Calculations on a (0 0 1)-oriented Cs<sub>3</sub>H<sub>2</sub>F surface (Immm) (13.0 Å thick) with HISS+SOC (remark: doubtful: it includes the strain energy of another functional's geometry) yield a γ<sub>surf</sub> of 0.21 J/m².
Calculations on a (1 0 0)-oriented SnAg<sub>3</sub>La<sub>4</sub> surface (I4/mmm) (13.5 Å thick) with HSE06 (remark: doubtful: it includes the strain energy of another functional's geometry) yield a γ<sub>surf</sub> of 0.77 J/m².
With GGA-PBEsol, we obtain for a (11-20)-oriented AuCaSb surface (P6<sub>3</sub>mc) (4.6 Å thick) a γ<sub>surf</sub> of 0.84 J/m².
With TM, we obtain for a (11-20)-oriented NaN<sub>3</sub> surface (R-3m) (10.9 Å thick) (remark: doubtful: it includes the strain energy of another functional's geometry) a γ<sub>surf</sub> of 0.27 J/m².
With PET-OMAD-S (machine-learned potential), we obtain for a (0 0 1)-oriented AlLiH<sub>4</sub> surface (I4<sub>1</sub>/a) (10.4 Å thick) a γ<sub>surf</sub> of 0.23 J/m².
Calculations on a (1 0 1)-oriented SnAu<sub>4</sub>Y surface (P4/mmm) (13.5 Å thick) with HSEsol (remark: doubtful: it includes the strain energy of another functional's geometry) yield a γ<sub>surf</sub> of 1.18 J/m².
Calculations on a (10-10)-oriented AuHf<sub>6</sub>As<sub>2</sub> surface (P-62m) (12.8 Å thick) with MACE-MPA-0 (machine-learned potential) yield a γ<sub>surf</sub> of 1.37 J/m².
With PET-MAD-S 1.6 (machine-learned potential), we obtain for a (1 0 0)-oriented Ga<sub>3</sub>NPSb surface (Imm2) (3.7 Å thick) a γ<sub>surf</sub> of 0.41 J/m².
With r²SCAN, we obtain for the (110) surface of Nb5Ir4Pd (P4/mmm) (6.0 Å film) a γ<sub>surf</sub> of 2.62 J/m².
Calculations on a (1 1 0)-oriented Sn<sub>2</sub>BaO<sub>3</sub> surface (C2/c) (15.0 Å thick) with r2SCAN+D3(BJ) yield a γ<sub>surf</sub> of 0.58 J/m².
Calculations on a (1 0 0)-oriented GaCu<sub>2</sub>Pt<sub>5</sub> surface (Pbam) (13.4 Å thick) with HISS (remark: doubtful: it includes the strain energy of another functional's geometry) yield a γ<sub>surf</sub> of 1.98 J/m².
With PET-OMat-S (machine-learned potential), we obtain for a (0 1 0)-oriented Mo<sub>3</sub>Hf<sub>2</sub>Si<sub>4</sub> surface (P2<sub>1</sub>/c) (10.0 Å thick) a γ<sub>surf</sub> of 2.21 J/m².
Calculations on a (0 0 1)-oriented InTa<sub>4</sub>Se<sub>4</sub>S<sub>4</sub> surface (F-43m) (15.6 Å thick) with r2SCAN+SOC (remark: doubtful: it includes the strain energy of another functional's geometry) yield a γ<sub>surf</sub> of 0.29 J/m².
Calculations on a (11-20)-oriented GaAgAu<sub>2</sub>Sc<sub>4</sub> surface (R-3m) (11.9 Å thick) with vdW-DF2 (remark: doubtful: it includes the strain energy of another functional's geometry) yield a γ<sub>surf</sub> of 0.89 J/m².
With MS-PBEl, we obtain for a (0 0 1)-oriented ScLiSi<sub>2</sub>O<sub>6</sub> surface (C2/c) (5.0 Å thick) (remark: doubtful: it includes the strain energy of another functional's geometry) a γ<sub>surf</sub> of 1.30 J/m².
Calculations on a (0001)-oriented PbCdO<sub>3</sub> surface (R-3) (10.0 Å thick) with GGA-PBEsol yield a γ<sub>surf</sub> of 0.58 J/m².
Calculations on a (1 0 1)-oriented W<sub>4</sub>V<sub>5</sub>Nb surface (P4/mmm) (12.0 Å thick) with r²SCAN yield a γ<sub>surf</sub> of 3.28 J/m².
With LDA, we obtain for a (1 0 0)-oriented SnAu<sub>2</sub>BaSb surface (I-4m2) (7.1 Å thick) (remark: doubtful: it includes the strain energy of another functional's geometry) a γ<sub>surf</sub> of 0.93 J/m².
Calculations on a (1 0 1)-oriented CoCeSb<sub>2</sub> surface (P4/nmm) (11.8 Å thick) with GAM (remark: doubtful: it includes the strain energy of another functional's geometry) yield a γ<sub>surf</sub> of 0.67 J/m².
Calculations on the (110) surface of HfIrSn (F-43m) (4.5 Å film) with GGA-PBEsol yield a γ<sub>surf</sub> of 1.72 J/m².
With HSEsol+SOC, we obtain for a (1 1 0)-oriented GaInAuCa surface (C2/m) (8.2 Å thick) (remark: doubtful: it includes the strain energy of another functional's geometry) a γ<sub>surf</sub> of 1.06 J/m².
Calculations on a (1 1 0)-oriented InAg<sub>2</sub>Zr surface (Fm-3m) (4.7 Å thick) with rev-vdW-DF2 (remark: doubtful: it includes the strain energy of another functional's geometry) yield a γ<sub>surf</sub> of 1.17 J/m².
Calculations on a (11-20)-oriented In<sub>2</sub>Pd<sub>4</sub>LaMg surface (R-3m) (4.5 Å thick) with GGA-PBEsol yield a γ<sub>surf</sub> of 1.05 J/m².
Calculations on a (0 0 1)-oriented GaCsSe<sub>2</sub> surface (C2/c) (11.3 Å thick) with r²SCAN yield a γ<sub>surf</sub> of 0.35 J/m².